Computed values

| Compound | Symmetry | Case | Method | Remark | Result |
|---|---|---|---|---|---|
| Zn2Si2As3P | C2, No. 5 | - | r2SCAN | - | formation energy -0.31 eV/atom |
| YScO2(O2) | Cm, No. 8 | - | r²SCAN, of the electrons alone, at long wavelengths | - | birefringence 0.175; refractive index 2.049 |
| Ta7Ru6B8 | P6/m, No. 175 | - | r2SCAN | - | shear modulus 168 GPa; Young's modulus 427 GPa |
| ZrBeB | P-6m2, No. 187 | - | r2SCAN | - | bulk modulus 177 GPa |
| L12 GdAl3 | - | - | r2SCAN | - | largest atomic moment 7.19 μB; magnetisation 0.00 T; size of the spin polarisation at Fermi level 0.00 %; lead of parallel spins over the best other order -50 meV per magnetic atom |
| Ca3Bi2O7 | Cmc21 | - | r²SCAN+rVV10 | - | density 6.16 g/cm³; energy above competing phases 65 meV/atom; cohesive energy 4.86 eV/atom; states at Fermi level 0.20 per eV per atom |
| vanadomalayaite (CaVSiO5) | - | - | HSE06 | - | largest atomic moment 0.77 μB; magnetisation 0.00 T; lead of parallel spins over the best other order -1 meV per magnetic atom |
| Zr2TaC2 | C2/c | dilute Hf solute | r2SCAN | - | heat of solution of Hf -0.29 eV; heat of solution of Hf at saturation 0.05 eV; change of volume by one atom of Hf -1.0 Å³ |
| Al31C16SbSe8S8 | P1, No. 1 | - | r²SCANh | - | theoretical band gap with spin-orbit coupling 1.17 eV; density 3.32 g/cm³; energy above competing phases 66 meV/atom |
| Sc6ReO12 | R-3, No. 148 | - | r2SCAN | the magnetic order is undecided | largest atomic moment 0.44 μB; magnetisation 0.00 T; lead of parallel spins over the best other order 0.0 meV per magnetic atom |
| Ba3Ge2S7 | P21/c, No. 14 | (10-1) surface plane | r²SCAN+rVV10 | - | surface energy 0.57 J/m2 |
| KAlTe2 | I4/mcm, No. 140 | start: r²SCAN | G0W0 from r²SCAN | - | least direct gap by G0W0 from r2SCAN 3.14 eV; excess of the least direct gap over the band gap by G0W0 from r2SCAN 0.06 eV |
| GeSi7 | P-43m, No. 215 | - | r²SCANh | - | theoretical least direct gap 1.01 eV; theoretical band gap with spin-orbit coupling 0.98 eV; density 2.74 g/cm³; energy above competing phases 4 meV/atom |
| Y2OS2 | P21/c | - | DD-r²SCANH with spin-orbit coupling | - | excess of the least direct gap over the band gap by DD-r2SCANH 0.11 eV |
| TlGe3SbTe5 | Cm, No. 8 | - | HSE06 | - | theoretical band gap 0.60 eV |
| Ca7MgGe16O40 | Cm, No. 8 | - | r²SCANh | - | theoretical band gap with spin-orbit coupling 4.69 eV; density 5.13 g/cm³; energy above competing phases 12 meV/atom |